{"formula": "cubic Y2O3", "sg": "Ia-3", "case": "Pd on Y's site, on the 8a site with 6 O neighbours at a mean 2.28 Å", "xc": "DFT (r2SCAN)", "remark": "the spin is unsure", "local moment on the Pd atom (charge -1, in its PAW sphere) [μB]": 1.36, "local moment on the Pd atom (charge -2, in its PAW sphere) [μB]": 0.81}
{"formula": "the aqueous cleavage of the Sn-O bond of Sn(OH)3-OSn(OH)3 (a cluster model of SnO2) by HF", "case": "no further explicit waters, etchant at 1 mol/L, a path on which the metal first binds the new group", "xc": "ωB97M-V/SMD//B3LYP-D4", "remark": "this method missed its lab check; in ωB97M-V/SMD it lies below a neighboring minimum, so is no barrier from that side; includes the metal's uptake of water; the metal may hold too few waters; forms with a further bridge, which can be much lower, were left out", "Gibbs energy of the first transition state relative to the separated reactants (Sn-F forms and H transfer, 25 °C) [kJ/mol]": -2.3}
{"formula": "the reaction RuF* → Ru* + F* on Ru(0001) precovered with 11.8 O per nm²", "case": "1.02 nm² cell", "xc": "harmonic transition-state theory on rev-vdW-DF2", "remark": "this method missed its lab check on clean surfaces' barriers; the products may have a lower form, or attract", "log10 of the backward rate constant in s⁻¹ (300 °C, per site at unit coverages)": 13.1}
{"formula": "a-InGaZnO (In:Ga:Zn = 2:3:1)", "case": "O atom (bonded to 1 In and 2 Ga; to 1 In, 2 Ga and 1 Zn without the defect; 3.82 Å from the defect) at an O vacancy (charge +2; the missing O was bonded to 1 In and 2 Ga; nearest metals In at 2.2 Å, Ga at 2.2 Å, Ga at 2.3 Å, In at 3.4 Å and Zn at 3.4 Å)", "xc": "DFT (r2SCAN)", "remark": "such values missed their lab check; a learned potential made the glass", "quadrupole coupling C_Q of ¹⁷O [MHz]": 3.05, "field-gradient asymmetry η": 0.47}